| compound | space group | case | method | remark | highest zone-center phonon [cm-1] |
|---|---|---|---|---|---|
| ordered AlSb0.25As0.75 | P-43m, #215 | +0.75% biaxial strain in the (001) plane | PBEsol | without LO-TO splitting | 379 |
| tungsten disulfide | - | freestanding sheet | PBEsol | without LO-TO splitting | 438 |